First-principles data

orthorhombic Pd₃P [Pnma] by r2SCAN meta-GGA → plasma frequency ωp 3.75 eV, root-mean-square Fermi velocity 4.93 ×10⁵ m/s, product of resistivity and mean free path 18.2 ×10⁻¹⁶ Ω m², lowest plasma frequency ωp 3.57 eV, ωp,max 3.99 eV, electrical resistivity times electron mean free path (ρ·λ) for transport along the best axis 16.8 ×10⁻¹⁶ Ω m²
Sc3CuS [Cmcm] by r2SCAN meta-GGA → plasma frequency ωp 2.52 eV, root-mean-square Fermi velocity 2.92 ×10⁵ m/s, product of resistivity and mean free path 23.8 ×10⁻¹⁶ Ω m², lowest plasma frequency ωp 1.97 eV, ωp,max 3.25 eV, electrical resistivity times electron mean free path (ρ·λ) for transport along the best axis 14.8 ×10⁻¹⁶ Ω m²
monoclinic Eu₂V₂O₇ [C2/m] by r2SCAN meta-GGA → plasma frequency ωp 0.32 eV, root-mean-square Fermi velocity 0.61 ×10⁵ m/s, product of resistivity and mean free path 374 ×10⁻¹⁶ Ω m², lowest plasma frequency ωp 0.28 eV, ωp,max 0.36 eV, electrical resistivity times electron mean free path (ρ·λ) for transport along the best axis 304 ×10⁻¹⁶ Ω m²
SrPd2CuGa4 [R-3m] by r2SCAN meta-GGA → plasma frequency ωp 5.89 eV, root-mean-square Fermi velocity 8.46 ×10⁵ m/s, product of resistivity and mean free path 12.6 ×10⁻¹⁶ Ω m², lowest plasma frequency ωp 3.15 eV, ωp,max 6.86 eV, electrical resistivity times electron mean free path (ρ·λ) for transport along the best axis 9.62 ×10⁻¹⁶ Ω m²
monoclinic FrCr₅Te₈ [C2/m] by r2SCAN+rVV10 → plasma frequency ωp 0.97 eV, root-mean-square Fermi velocity 2.14 ×10⁵ m/s, product of resistivity and mean free path 121 ×10⁻¹⁶ Ω m², lowest plasma frequency ωp 0.68 eV, ωp,max 1.12 eV, electrical resistivity times electron mean free path (ρ·λ) for transport along the best axis 92.4 ×10⁻¹⁶ Ω m²
monoclinic Y₂Cr₄Si₃C₃ [C2/c] by r2SCAN meta-GGA → plasma frequency ωp 1.36 eV, root-mean-square Fermi velocity 2.32 ×10⁵ m/s, product of resistivity and mean free path 69.0 ×10⁻¹⁶ Ω m², lowest plasma frequency ωp 0.92 eV, ωp,max 1.66 eV, electrical resistivity times electron mean free path (ρ·λ) for transport along the best axis 49.9 ×10⁻¹⁶ Ω m²
rhombohedral La₈As₃P₃N [R3̄m] by r2SCAN+rVV10 → plasma frequency ωp 2.46 eV, root-mean-square Fermi velocity 4.10 ×10⁵ m/s, product of resistivity and mean free path 35.1 ×10⁻¹⁶ Ω m², lowest plasma frequency ωp 2.33 eV, ωp,max 2.53 eV, electrical resistivity times electron mean free path (ρ·λ) for transport along the best axis 33.6 ×10⁻¹⁶ Ω m²
monoclinic Y₄CPSe₂ [P2/m] by r2SCAN meta-GGA → plasma frequency ωp 3.62 eV, root-mean-square Fermi velocity 6.91 ×10⁵ m/s, product of resistivity and mean free path 26.5 ×10⁻¹⁶ Ω m², lowest plasma frequency ωp 3.24 eV, ωp,max 3.87 eV, electrical resistivity times electron mean free path (ρ·λ) for transport along the best axis 24.4 ×10⁻¹⁶ Ω m²